crystal  symmetry  case  method  CBM depth below vacuum [eV]
SrAuAs  I41md  (1 1 0) face, 6.2 Å thick layer  DFT (LDA)  3.4